First-principles data

Calculations on an H atom (neighbours In at 1.79 Å (which has 5 O); nearest O at 2.74 and 2.76 Å) at an O vacancy holding two H (charge 0; as two H on metals; the missing O was bonded to 2 In, 1 Ga and 1 Zn; nearest metals Ga at 1.8 Å, In at 2.2 Å, In at 2.3 Å, Zn at 2.3 Å and In at 3.6 Å) in amorphous InGaZnO<sub>4</sub> generated with a cooling rate of 270 K/ps with HSE06 on r2SCAN geometries (remark: such values missed their lab check, which had only other elements; a learned potential made the glass) yield a quadrupole coupling C_Q of ²H of 0.054 MHz and a field-gradient asymmetry η of 0.10.